DFT results

Compound & Space group & Case & Theory & Remark & Result \\
\hline
ordered ZnS₀.₂₅Se₀.₅Te₀.₂₅ & Aem2 & - & GLLB-SC & - & harmonic mean of the directional hole effective masses 0.279 m₀ \\
HfC & Fm-3m & on the lattice of NbC & LDA & doubtful; without LO-TO splitting & top zone-centre optical mode 562 1/cm \\